Computed values

At the GGA-PBEsol level, A15 Nb3Pb (remark: doubtful) shows a DOS within ~0.4 eV of E_F of 1.073 states/eV per atom.
At the optB86b-vdW level, V2Si3C5 [P3m1] shows a DOS within ~0.4 eV of E_F of 0.400 states/eV per atom, a spin polarisation in the vicinity of the Fermi level of 0.84 % and a maximum spin magnetic moment on a single atom of 0.019 μ_B.
According to r²SCAN, the neutral point defect Nb_Si (site 1 of 3) in NbSi3C4 [R3m] (32-atom simulation cell) (remark: doubtful: the average over energy may be far from the value at the Fermi level itself, and can even change the other way) has a DOS within ~0.4 eV of E_F of 0.285 states/eV per atom.
At the GGA-PBE level, a neutral O interstitial in D019 WCo3 [P63/mmc] (24-atom cell) shows a DOS within ~0.4 eV of E_F of 0.855 states/eV per atom, a spin polarisation in the vicinity of the Fermi level of -4.64 %, a cell spin magnetic moment of 4.672 μ_B and a maximum spin magnetic moment on a single atom of 0.522 μ_B.
According to GGA-PBEsol, the point defect Al_Co (site 2 of 3) in FeCo5 [P-6m2] (20% Al doping) has a DOS within ~0.4 eV of E_F of 1.039 states/eV per atom, a spin polarisation in the vicinity of the Fermi level of -33.66 %, a cell spin magnetic moment of 7.66 μ_B and a maximum spin magnetic moment on a single atom of 2.332 μ_B.
According to r²SCAN, the neutral point defect V_N (site 2 of 2) in Hf4N3 [I4/mmm] (35-atom simulation cell) has a DOS within ~0.4 eV of E_F of 0.459 states/eV per atom.
At the r²SCAN+SOC level, Ti5Nb [P6/mmm] shows a DOS within ~0.4 eV of E_F of 1.149 states/eV per atom.
At the GGA-PBEsol level, the neutral point defect V_N in HfNbCN [R3m] (28-atom simulation cell) shows a DOS within ~0.4 eV of E_F of 0.344 states/eV per atom.
At the rev-vdW-DF2 level, the neutral point defect Ni_Pt in PtNiTe2 [R3m] (28-atom simulation cell, +1.5% equibiaxial strain parallel to (0001)) shows a DOS within ~0.4 eV of E_F of 0.545 states/eV per atom.
According to GGA-PBEsol, Ge3Si2C3 [P3m1] has a DOS within ~0.4 eV of E_F of 0.193 states/eV per atom.
According to r²SCAN, Pt3Te3SeS2 [R3] has a DOS within ~0.4 eV of E_F of 0.244 states/eV per atom.
At the GFN1-xTB (tight binding) level, NbMo3S8 [Pmm2] (remark: doubtful: it relaxed to a cell whose proportions differ from the given one's by over 8%) shows a DOS within ~0.4 eV of E_F of 0.309 states/eV per atom.
According to GGA-PBE, a neutral Sc vacancy in rock-salt ScSb [Fm-3m] (32-atom cell) has a DOS within ~0.4 eV of E_F of 0.300 states/eV per atom.
At the AM05 level, the point defect Ta_Zr in ZrTi5 [P-6m2] (1/4 substitution) shows a DOS within ~0.4 eV of E_F of 1.239 states/eV per atom.
At the r²SCAN level, the point defect S_N (site 1 of 3) in ordered Ta0.2Nb0.8N [P-6m2] (1/20 substitution) shows a DOS within ~0.4 eV of E_F of 0.086 states/eV per atom.
According to GGA-PBE, Ag substituting for Au in Au [Fm-3m] (1 in 27) (remark: doubtful) has a DOS within ~0.4 eV of E_F of 0.278 states/eV per atom.